Computed values

Compound & Symmetry & Case & Functional & Energy relative to the ordered P3 structure [meV atom⁻¹] \\
\hline
GeSi3O8 & P321, no. 150 & ordered P321 structure with 50% unlike-atom pairs & rigid-ion Morse (force field) & -0.004 \\